Computed values

the elementary step RuCl2(CO)3* → RuCl2(CO)2* + CO* on Ru(0001) at an B precoverage of 23.6 nm⁻² (1.02 nm² surface supercell) was studied in RPBE//rev-vdW-DF2 (remark: the layer has a lower arrangement that the search missed; the barrier may be too high, as the path starts above the reactants' lowest state; the saddle has no imaginary mode on a rigid slab; the search may have missed a lower arrangement of the layer; a lower path, on which other bonds change too, may exist), where its energy of the activated complex relative to the reactant in the gas phase equals -0.30 eV and its ΔE$_{a}$,app (covered − clean), with gas-phase reference states equals 2.20 eV. acetylacetone (enol) adsorbed on β-Si3N4(10-10) with 4.5 NH2 and 4.5 NH per nm² (coverage 0.76 per nm², reacted: split into C5H7O2 (unbound) and H (on N), 1 O-H bond opened) was studied in r2SCAN+rVV10 (remark: not checked against measurements; other products may be lower), where its reactive adsorption energy relative to the gas-phase molecule (negative = exothermic) equals -1.07 eV. a single Co atom adsorbed on Pt(111) at a biaxial strain of −3% was studied in DFT-PBEsol (remark: not checked against measurements), where its lowest hopping diffusion barrier equals 0.206 eV. Within harmonic transition-state theory on rev-vdW-DF2, SiH$_{3}$Cl* → SiH$_{2}$Cl* + H* over RuSi(110) in the CsCl structure type, Ru/Si-terminated, carrying 6.2 CO/nm² (slab cell with a surface area of 0.97 nm²) (remark: this method missed its lab check on clean surfaces' barriers) is found to have a log10 k$_{b}$ (s⁻¹ per site, unit coverages) at 300 °C of 4.5 and a decadic logarithm of the reactive sticking coefficient at 300 °C in the absence of blocking by the layer of -0.4. The reaction Si-CH3 + CH3OH → Si-OCH3 + CH4 of one molecule with one Si-CH3 bond in porous organosilicate glass (SiCOH) with two methyl groups to three Si (modelled as Si27C18O45H54) (at one 1.84 Å bond picked as typical, with the attacked Si bonded to 3 O and 1 C, and the leaving C to 3 H and 1 Si at angles of 109°, 111° and 112° to the bond) was studied in r2SCAN+rVV10 (remark: not checked against measurements; the glass is a bond-switching model), where its E(pre-reaction complex) − E(empty glass) − E(free molecule) equals -0.52 eV. Within PW6B95-D3(BJ)//ωB97X-D3(BJ), the bimolecular gas-phase abstraction step NH$_{2}$ + In(CH$_{3}$)$_{3}$ → NH$_{3}$ + In(CH$_{2}$)(CH$_{3}$)$_{2}$ (remark: the same calculation in ωB97M-V missed its lab check on activation energies) is found to have a ΔH‡(298 K) relative to separated reactants on the doublet surface of 16.5 kJ mol⁻¹. Within r2SCAN ΔSCF on r2SCAN+rVV10 geometries, a surface Zn atom (bonded to 4 O, and to O of the adsorbate; 1.2 Å below the adsorbate-free surface's top heavy atom) beside reacted H2O2 (split into HO2 (on Zn) and H (on O)) on hydroxylated w-ZnO(0001) with a bridging OH coverage of 5.6 nm⁻² (surface coverage 0.92 nm⁻²) (remark: the slab has an unscreened polarization field; the slab's own field lowers the top's lines by roughly 0.2 eV against the substrate's; its calibration, in a metal, may not carry over; other products may be lower) is found to have an E$_{B}$(Zn 2p3/2) (adsorbate-free surface E$_{vac}$ = 0, calibrated to one experimental line) of 1024.14 eV. interstitial Au in amorphous Ru$_{80}$P$_{20}$ (geometry-optimized from the largest cavities, site average) was studied in PBEsol on r2SCAN geometries (remark: not checked against measurements; a learned potential made the glass), where its heat of solution relative to bulk Au equals 1.65 eV. A Ga atom (bonded to 5 O at 1.89 to 2.03 Å) in amorphous ternary oxide containing gallium and zinc in a mole ratio of 2 to 1 (sample 3, generated by quenching, no defect introduced) was studied in DFT-r2SCAN (remark: such values missed their lab check; a learned potential made the glass), where its C_Q (e²qQ/h) of ⁷¹Ga equals -17.4 MHz and its η (EFG) equals 0.54. Interstitial chlorine (Cl$_{i}$) diffusion in Ta$_{2}$AlC [P6$_{3}$/mmc] was studied in RPBE on rescaled r2SCAN geometries (remark: not checked against measurements), where its diffusion barrier in the (001) plane without zero-point correction equals 2.18 eV and its E$_{m}$ in the (001) plane (incl. r2SCAN ZPE) equals 2.16 eV. Within optB88-vdW//rev-vdW-DF2, the reaction Ir(EtCp)(CO)2* → Ir(CO)2* + (EtCp)* on Ir(111) (remark: the same calculation in rev-vdW-DF2 missed its lab check; an adsorbate's ring lies on the surface, and has nearly left its metal) is found to have an activation energy from the adsorbed reactant of 0.43 eV. The band of the antisymmetric Mo-Cl stretch of Cl bonded to Al and Mo (mixed with the antisymmetric Al-Mo stretch of Mo bonded to four Al and four Cl; Al-Cl stretch of Cl bonded to Al and Mo; one mode per cell) at the reacting site after the step MoCl5 → MoCl4* + Cl* on bare Al(111) (1.1 nm² cell) was studied in rev-vdW-DF2 (remark: such values missed their lab check in r2SCAN+rVV10; the product may have lower forms), where its ω$_{harm}$ equals 315 cm^-1.